HSEsol predicts that a V$_{\mathrm{Al}}^{×}$ center (site 3 of 6) in Ti$_{4}$NiAgAl$_{6}$ (Imm2) (24-atom supercell) has an electronic DOS in a window of about ±0.4 eV centered on the Fermi energy of 0.523 states/eV per atom. MGGAC gives a Mo$_{\mathrm{Ge}}$ center in dinickel germanide (P6$_{3}$/mmc) (16.7% Mo doping) an electronic DOS in a window of about ±0.4 eV centered on the Fermi energy of 0.600 states/eV per atom. LDA predicts that AgCu$_{2}$SbSe$_{4}$ (I-42m) has an electronic DOS in a window of about ±0.4 eV centered on the Fermi energy of 0.310 states/eV per atom. r²SCAN gives a V$_{\mathrm{Rh}}^{×}$ center (4-fold site) in Yb$_{4}$Rh$_{7}$Ge$_{6}$ (Im-3m) (34-atom supercell) (remark: 4f moments left out) an electronic DOS in a window of about ±0.4 eV centered on the Fermi energy of 0.344 states/eV per atom, a M$_{tot}$ per cell of 0.001 Bohr magnetons and a maximum site-projected spin moment of 0.000 Bohr magnetons.